Computed values

Formula & Symmetry & Functional & Result \\
\hline
Sr5P4 & Cmce & r²SCAN+rVV10 & u_rms(Sr) along a at 298 K 0.097 Å; rms displacement of Sr along the b axis at 298 K 0.107 Å; root mean square atomic displacement (Sr, ∥ c, 298 K) 0.102 Å; u_rms(P) along a at 298 K 0.098 Å; rms displacement of P along the b axis at 298 K 0.099 Å; root mean square atomic displacement (P, ∥ c, 298 K) 0.101 Å \\
SrAlO(BO3) & Pccn & r2SCAN & u_rms(B) along a at 298 K 0.082 Å; rms displacement of B along the b axis at 298 K 0.090 Å; root mean square atomic displacement (B, ∥ c, 298 K) 0.090 Å; u_rms(O) along a at 298 K 0.098 Å; rms displacement of O along the b axis at 298 K 0.098 Å; root mean square atomic displacement (O, ∥ c, 298 K) 0.116 Å \\
Ca2Mg(PO4)2·2H2O & P-1 & r2SCAN & u_rms(H) along a at 298 K 0.151 Å; rms displacement of H along the b axis at 298 K 0.149 Å; root mean square atomic displacement (H, ∥ c, 298 K) 0.135 Å; u_rms(P) along a at 298 K 0.067 Å; rms displacement of P along the b axis at 298 K 0.067 Å; root mean square atomic displacement (P, ∥ c, 298 K) 0.069 Å \\
aluminium hydroxide & P212121 & r2SCAN & u_rms(Al) along a at 298 K 0.062 Å; rms displacement of Al along the b axis at 298 K 0.060 Å; root mean square atomic displacement (Al, ∥ c, 298 K) 0.060 Å; u_rms(O) along a at 298 K 0.072 Å; rms displacement of O along the b axis at 298 K 0.073 Å; root mean square atomic displacement (O, ∥ c, 298 K) 0.071 Å \\